- scheelite-type BaO4W (I41/a), -2.25% biaxial strain parallel to (001): DFT-r2SCAN V/N 17 Å3/atom
- Li2MgSnTe4 (lithium magnesium tin telluride) (I-4): DFT-HSE06 V/N 33 Å3/atom
- Ag2SbScSe4 (Ama2): DFT-PBEsol V/N 28 Å3/atom
- Co2GePdSi2 (P4/mmm): optB86b-vdW V/N 12 Å3/atom
- Ta5VCoSb (tantalum vanadium cobalt antimonide) (Pmm2): DFT-r2SCAN V/N 17 Å3/atom
- VNbO5 (vanadium niobium oxide) (P4/nmm): r2SCAN+D3(BJ) V/N 13 Å3/atom
- RbRhS2 (rubidium rhodium sulfide) (R-3m): PET-OMat-S (machine-learned potential) V/N 21 Å3/atom
- Hg2S5Se2Zn5 (R3m): Stillinger-Weber (force field) V/N 22 Å3/atom
- intermetallic TaRh (Pmma): N12 V/N 15 Å3/atom
- intermetallic AlMo (R-3m): SCAN+rVV10 V/N 15 Å3/atom
- Y3Sc2In2N7 (yttrium scandium indium nitride) (I4/mmm): DFT-PBEsol V/N 13 Å3/atom
- TaW6Mo (P4/mmm): DFT-PBEsol V/N 16 Å3/atom